DFT results

According to HSE06+D3(BJ), SnGe3S4Se4 (P222) (remark: doubtful: it includes the strain energy of another functional's geometry) has an E_mix (ref. SnSSe and GeSSe, both Pccm) of 7.026 meV per atom.